At the GGA-PBEsol level, Pb2Sn4CdHgTe8 (space group Fmmm) shows an E_mix (ref. PbSn2HgTe4 and PbSn2CdTe4, both Pmmm) of -0.511 meV atom⁻¹.